r2SCAN+rVV10 gives EtI adsorbed on Si0.5Ge0.5(100)-(2×1), with one H on each dimer atom (molecularly adsorbed at 0.82 per nm²) (remark: one random arrangement of the alloy) a nearest nonbonded approach of adsorbate I to surface H of 3.20 Å, a largest adsorption-induced change in I-C bond length of 0.005 Å, a largest adsorption-induced change in C-H bond length of 0.002 Å and a maximum change in C–C bond length upon adsorption of 0.000 Å.
r2SCAN+rVV10 gives HI on the Si(100)-(2×1):H surface, one H on every dimer atom (molecularly adsorbed at 0.85 per nm²) a nearest nonbonded approach of adsorbate I to surface H of 3.44 Å and a largest adsorption-induced change in I-H bond length of 0.004 Å.